When wurtzite ZnO with Ga on 12.5% of the cation sites and compensating vacancies on 6.25% of the cation sites (stress-free, one quasi-random Zn39Ga6O48 cell) is calculated with HSE (remark: the same calculation in r2SCAN+rVV10 missed its lab check), the ion-clamped dielectric constant perpendicular to c is 3.57 and the high-frequency dielectric constant parallel to the c axis is 3.62. We ran r²SCAN on wurtzite Zn0.67Mg0.33O with Sc on 12.5% of the cation sites and compensating vacancies on 6.25% of the cation sites (stress-free, one quasi-random Zn23Mg16Sc6O48 cell) (remark: the same calculation in r2SCAN+rVV10 missed its lab check) and found that its ion-clamped dielectric constant perpendicular to c is 3.49 and its high-frequency dielectric constant parallel to the c axis is 3.55. When wurtzite ZnO with Ge on 2.08% of the cation sites and compensating vacancies on 2.08% of the cation sites (stress-free, one quasi-random Zn46GeO48 cell) is calculated with HSE (remark: the same calculation in r2SCAN+rVV10 missed its lab check), the ion-clamped dielectric constant perpendicular to c is 3.68 and the high-frequency dielectric constant parallel to the c axis is 3.74. When wurtzite Al0.67Sc0.33N with Ca on 4.17% of the cation sites and Hf on 4.17% of the cation sites (stress-free, one quasi-random Al28Sc16Hf2Ca2N48 cell) is calculated with DFT-LDA (remark: the same calculation in r2SCAN+rVV10 missed its lab check), the ion-clamped dielectric constant perpendicular to c is 5.56 and the high-frequency dielectric constant parallel to the c axis is 5.88. When Lu-doped wurtzite GaN with Lu on 33.3% of cation sites ((0001) layer biaxially strained by +2%, one Ga32Lu16N48 quasirandom cell, no configurational averaging) is calculated with GGA-PBEsol (remark: the same calculation in r2SCAN+rVV10 missed its lab check), the ion-clamped dielectric constant perpendicular to c is 6.44 and the high-frequency dielectric constant parallel to the c axis is 6.63. When Ca-Ti co-doped wurtzite Al0.67Sc0.33N with 8.33% Ca and 8.33% Ti on the cation sites (stress-free, Al24Sc16Ti4Ca4N48 SQS supercell, one configuration) is calculated with GGA-PBEsol (remark: the same calculation in r2SCAN+rVV10 missed its lab check), the ion-clamped dielectric constant perpendicular to c is 5.95 and the high-frequency dielectric constant parallel to the c axis is 6.33. We ran GGA-PBEsol on wurtzite ZnO with zirconium substituted on 2.08% of cation sites and a compensating cation-vacancy concentration of 2.08% of cation sites (stress-free, Zn46ZrO48 SQS supercell, one configuration) (remark: the same calculation in r2SCAN+rVV10 missed its lab check) and found that its ion-clamped dielectric constant perpendicular to c is 5.15 and its high-frequency dielectric constant parallel to the c axis is 5.19. We ran HSE on AlN in the wurtzite structure with 25% Mg and 25% Hf cation substitution in the form of all-dopant cation columns along the c direction (no external stress, supercell composition Al24Mg12Hf12N48) (remark: the same calculation in r2SCAN+rVV10 missed its lab check) and found that its ion-clamped dielectric constant perpendicular to c is 4.72 and its high-frequency dielectric constant parallel to the c axis is 5.04.